Calculated properties

We ran WC on Mg₄LaZn (space group P4/mmm) and found that its computed bandgap energy is 0.00 eV.